PBEsol+D3(BJ) gives Sr8Bi3SbO2 (Amm2) (remark: doubtful: it includes the strain energy of another functional's geometry) a ΔE_mix vs. I4/mmm Sr4Bi2O and I4/mmm Sr4Sb2O of 1.366 meV per atom.
r2SCAN+D3(BJ) predicts that the (100) surface plane of Mg4CuZn (I422, #97) (9.8 Å thick film) has a γ_surf of 1.3 J m-2.
DFT (PBEsol) gives Hf6Sn2Ge (P-62m, #189) (remark: without LO-TO splitting) an ω_max(Γ) of 273 cm⁻¹.
HISS gives Al5As3Sb2 (Imm2, #44) a calculated lowest direct band-gap energy E_dir of 1.581 eV.
PBEsol+DMFT gives a neutral indium-on-nickel antisite defect (InNi) (next to 4 In and 8 Ni) in Ni6InGa (P4/mmm, #123) (cell size N_atoms = 32) a maximum long-time d-shell magnetic moment in the paramagnetic phase of 0.212 μB and a maximum instantaneous local moment of a d shell of 1.021 μB.
AM05 gives Ta6W5Ru (Immm, #71) (remark: doubtful: it includes the strain energy of another functional's geometry) an enthalpy of formation of -0.2 eV per atom.
SG4 gives the (11-20) surface plane of Be6NiZn (R-3m, #166) (9.2 Å thick film) a workfunction of 5.0 eV.
DFT (r2SCAN) predicts that a neutral palladium monovacancy (VPd) in Mg4IrPdGe2 (P-6m2, #187) (supercell size: 32 atoms, reference: pure elements) has an E_form of 2.8 eV.
r2SCAN+rVV10 predicts that a neutral cadmium monovacancy (VCd) (site 1 of 3) in Cd5ZnSe5Te (P3, #143) (supercell size: 36 atoms, reference: pure elements) has an E_form of 3.3 eV.
DFT (LDA) gives a slab cut parallel to the (10-11) plane of MgZr2 (thickness ≈ 14 Å, In substituted for the outermost Mg) an average DOS within approximately ±0.2 eV of the Fermi level of 1.076 states/eV per atom.
DFT (r2SCAN) predicts that Sc3Rh2Pt (P4/mmm, #123) has a lattice constant a of 3.228 angstrom, a unit-cell edge length c of 9.757 angstrom, a density of 8.748 g/cc, an average nearest-neighbor distance of 2.798 angstrom and a shortest interatomic contact of 2.794 angstrom.
DFT (r2SCAN) predicts that a bromine atom occupying an oxygen lattice site (BrO) (site 2 of 3) in aluminium tetraoxycarbide (Cmc2_1, #36) (1 of 16 replaced) has a lattice constant a of 5.799 angstrom, a cell length b of 8.613 angstrom, a unit-cell edge length c of 9.186 angstrom, an average distance from the dopant site to its 3 nearest neighbors of 2.507 angstrom and a lattice volume change on a per-atom basis of 2.939 %.